{"compound": "amorphous In-Ga-Zn oxide (In:Ga:Zn = 2:1:1)", "system": "O atom (bonded to 1 In, 1 Ga and 1 Zn; 2.66 Å from the defect) at an O vacancy holding two H (charge +2; as one H on metal and a hydroxyl; the missing O was bonded to 2 Ga and 1 Zn; nearest metals Ga at 1.8 Å, Ga at 1.9 Å, Zn at 2.1 Å, Ga at 2.5 Å and Ga at 3.7 Å)", "method": "DFT-r2SCAN", "remark": "not checked against measurements; a learned potential made the glass; without the cell's charged background, about 0.2 eV higher per unit of positive charge; with the core hole its sign may differ", "initial-state O 1s binding-energy shift (relative to its element's mean in the defect-free film) [eV]": 0.56, "initial-state O 1s binding-energy shift (relative to the same atom without the defect) [eV]": 0.17}
{"compound": "In-Zn-O in the amorphous phase (In:Zn at. ratio 2:1)", "system": "O atom (bonded to 3 In; 2.58 Å from the defect) at an O vacancy holding one H (charge -1; as H on metal; the missing O was bonded to 3 In; nearest metals In at 1.5 Å, In at 2.1 Å, In at 2.4 Å, Zn at 2.4 Å and In at 3.6 Å)", "method": "DFT-r2SCAN", "remark": "not checked against measurements; a learned potential made the glass; it may ionize in a larger cell; metals trap two of the electrons, and in HSE06 such forms are almost never as stable as charge +1; includes a lasting rearrangement of the glass; without the cell's charged background, about 0.2 eV higher per unit of positive charge; with the core hole its sign may differ", "initial-state O 1s binding-energy shift (relative to its element's mean in the defect-free film) [eV]": 0.03, "initial-state O 1s binding-energy shift (relative to the same atom without the defect) [eV]": 0.36}
{"compound": "a-InGaZnO₄ model prepared by cooling at 3 K/ps", "system": "O atom (bonded to 3 Ga; 3.73 Å from the defect) at interstitial H (charge -1; as a hydroxyl; nearest metals Ga at 2.4 Å, Zn at 2.5 Å, Ga at 2.5 Å, Zn at 2.7 Å and Zn at 2.8 Å)", "method": "DFT-r2SCAN", "remark": "not checked against measurements; a learned potential made the glass; it may ionize in a larger cell; metals trap two of the electrons, and in HSE06 such forms are almost never as stable as charge +1; includes a lasting rearrangement of the glass; without the cell's charged background, about 0.2 eV higher per unit of positive charge; with the core hole its sign may differ", "initial-state O 1s binding-energy shift (relative to its element's mean in the defect-free film) [eV]": 0.71, "initial-state O 1s binding-energy shift (relative to the same atom without the defect) [eV]": 0.37}
{"compound": "amorphous multicomponent oxide with In, Ga and Zn cations in a mole ratio of 10:1:1", "system": "O atom (bonded to 2 In and 2 Zn; 2.75 Å from the defect) at interstitial H (charge -1; as H on metal; nearest metals In at 1.9 Å, In at 1.9 Å, In at 2.4 Å, Zn at 2.7 Å and In at 3.0 Å)", "method": "DFT-r2SCAN", "remark": "not checked against measurements; a learned potential made the glass; usually not the lowest form at this charge; without the cell's charged background, about 0.2 eV higher per unit of positive charge; with the core hole its sign may differ", "initial-state O 1s binding-energy shift (relative to its element's mean in the defect-free film) [eV]": -0.23, "initial-state O 1s binding-energy shift (relative to the same atom without the defect) [eV]": 0.01}
{"compound": "amorphous Ga-Zn oxide (Ga:Zn = 1:2)", "system": "O atom (bonded to 1 Ga and 2 Zn; 1.59 Å from the defect) at an O vacancy holding two H (charge +2; as one H on metal and a hydroxyl; the missing O was bonded to 2 Ga and 1 Zn; nearest metals Ga at 1.8 Å, Ga at 1.9 Å, Zn at 2.3 Å, Zn at 2.7 Å and Zn at 3.6 Å)", "method": "DFT-r2SCAN", "remark": "not checked against measurements; a learned potential made the glass; without the cell's charged background, about 0.2 eV higher per unit of positive charge; with the core hole its sign may differ", "initial-state O 1s binding-energy shift (relative to its element's mean in the defect-free film) [eV]": 0.53, "initial-state O 1s binding-energy shift (relative to the same atom without the defect) [eV]": 0.80}
{"compound": "Ga-Zn-O in the amorphous phase (Ga:Zn at. ratio 1:5)", "system": "O atom (bonded to 4 Zn; 3.04 Å from the defect) at interstitial H (charge +1; as a hydroxyl; nearest metals Zn at 2.3 Å, Zn at 2.4 Å, Zn at 2.5 Å, Zn at 2.7 Å and Zn at 2.7 Å)", "method": "DFT-r2SCAN", "remark": "not checked against measurements; a learned potential made the glass; includes a lasting rearrangement of the glass; without the cell's charged background, about 0.2 eV higher per unit of positive charge; with the core hole its sign may differ", "initial-state O 1s binding-energy shift (relative to its element's mean in the defect-free film) [eV]": 0.36, "initial-state O 1s binding-energy shift (relative to the same atom without the defect) [eV]": -0.02}
{"compound": "amorphous multicomponent oxide with In, Ga and Zn cations in a mole ratio of 1:1:2", "system": "O atom (bonded to 1 In, 2 Ga and 1 Zn; 3.92 Å from the defect) at an O vacancy holding one H (charge -1; as H on metal; the missing O was bonded to 2 In and 2 Zn; nearest metals In at 1.7 Å, Zn at 1.9 Å, Zn at 2.0 Å, Zn at 2.6 Å and Zn at 3.3 Å)", "method": "DFT-r2SCAN", "remark": "not checked against measurements; a learned potential made the glass; it may ionize in a larger cell; metals trap two of the electrons, and in HSE06 such forms are almost never as stable as charge +1; includes a lasting rearrangement of the glass; without the cell's charged background, about 0.2 eV higher per unit of positive charge; with the core hole its sign may differ", "initial-state O 1s binding-energy shift (relative to its element's mean in the defect-free film) [eV]": 0.59, "initial-state O 1s binding-energy shift (relative to the same atom without the defect) [eV]": 0.06}
{"compound": "amorphous In-Ga-Zn oxide (In:Ga:Zn = 1:3:2)", "system": "O atom (bonded to 1 In, 1 Ga and 1 Zn; 3.12 Å from the defect) at an O vacancy (charge +2; the missing O was bonded to 2 In, 1 Ga and 1 Zn; nearest metals Ga at 2.1 Å, In at 2.3 Å, Zn at 2.5 Å, In at 2.7 Å and Ga at 3.6 Å)", "method": "DFT-r2SCAN", "remark": "not checked against measurements; a learned potential made the glass; includes a lasting rearrangement of the glass; without the cell's charged background, about 0.2 eV higher per unit of positive charge; with the core hole its sign may differ", "initial-state O 1s binding-energy shift (relative to its element's mean in the defect-free film) [eV]": 0.15, "initial-state O 1s binding-energy shift (relative to the same atom without the defect) [eV]": 0.13}
{"compound": "In-Zn-O in the amorphous phase (In:Zn at. ratio 1:3)", "system": "O atom (bonded to 4 Zn; 2.03 Å from the defect) at interstitial H (charge -1; as a hydroxyl; nearest metals Zn at 2.3 Å, Zn at 2.5 Å, Zn at 2.6 Å, In at 2.7 Å and Zn at 3.0 Å)", "method": "DFT-r2SCAN", "remark": "not checked against measurements; a learned potential made the glass; it may ionize in a larger cell; metals trap two of the electrons, and in HSE06 such forms are almost never as stable as charge +1; without the cell's charged background, about 0.2 eV higher per unit of positive charge; with the core hole its sign may differ", "initial-state O 1s binding-energy shift (relative to its element's mean in the defect-free film) [eV]": -0.37, "initial-state O 1s binding-energy shift (relative to the same atom without the defect) [eV]": -0.74}
{"compound": "In-Ga-O in the amorphous phase (In:Ga at. ratio 1:1)", "system": "O atom (bonded to 3 Ga; 2.72 Å from the defect) at an O vacancy holding two H (charge 0; as two H on metals; the missing O was bonded to 1 In and 2 Ga; nearest metals Ga at 1.9 Å, Ga at 2.0 Å, In at 2.2 Å, In at 3.2 Å and Ga at 3.2 Å)", "method": "DFT-r2SCAN", "remark": "not checked against measurements; a learned potential made the glass; with the core hole its sign may differ", "initial-state O 1s binding-energy shift (relative to its element's mean in the defect-free film) [eV]": 0.24, "initial-state O 1s binding-energy shift (relative to the same atom without the defect) [eV]": -0.12}
{"compound": "amorphous multicomponent oxide with In, Ga and Zn cations in a mole ratio of 4:2:3", "system": "O atom (bonded to 2 In and 2 Zn; 3.90 Å from the defect) at interstitial H (charge +1; as a hydroxyl; nearest metals Zn at 2.3 Å, Zn at 2.4 Å, Zn at 2.4 Å, In at 2.5 Å and Ga at 3.0 Å)", "method": "DFT-r2SCAN", "remark": "not checked against measurements; a learned potential made the glass; without the cell's charged background, about 0.2 eV higher per unit of positive charge; with the core hole its sign may differ", "initial-state O 1s binding-energy shift (relative to its element's mean in the defect-free film) [eV]": 0.43, "initial-state O 1s binding-energy shift (relative to the same atom without the defect) [eV]": 0.18}
{"compound": "amorphous multicomponent oxide with In, Ga and Zn cations in a mole ratio of 5:1:3", "system": "O atom (bonded to 3 In; 3.41 Å from the defect) at an O vacancy (charge 0; the missing O was bonded to 4 In; nearest metals In at 1.8 Å, In at 2.2 Å, In at 2.3 Å, In at 2.5 Å and In at 3.7 Å)", "method": "DFT-r2SCAN", "remark": "not checked against measurements; a learned potential made the glass; with the core hole its sign may differ", "initial-state O 1s binding-energy shift (relative to its element's mean in the defect-free film) [eV]": -0.01, "initial-state O 1s binding-energy shift (relative to the same atom without the defect) [eV]": 0.04}